Formula & System & Theory & Minimum Pd–Pd bond length [angstrom] & max. Pd-Pd bond distance [angstrom] & Distance from surface Pd to the bonded O atom of the adsorbate [angstrom] \\
\hline
pristine palladium (111) substrate & surface Pd atom (bonded to 9 Pd, and to O of the adsorbate; 0.1 Å above the adsorbate-free surface's top heavy atom; one of 3 alike) beside adsorbed atomic O, surface coverage 0.95 nm⁻² & r2SCAN+rVV10 & 2.71 & 2.88 & 1.98 \\